DFT results

Within LDA, Mg₂Y₆Ga₃Si [I4mm, #107] is found to have a formation enthalpy of -0.5 eV atom⁻¹.
Within AM05, CsKHgO2 [I4mm] is found to have a calculated band gap Eg of 1.9 eV.